When Ag₃LaF₁₂ [Im3̄] (compare: mixture) is calculated with BEEF-vdW against the same mixture relaxed again (remark: relaxed again to a volume 11% larger than its try's), the energy in BEEF-vdW above the mixture of its competing phases is -8 meV per atom.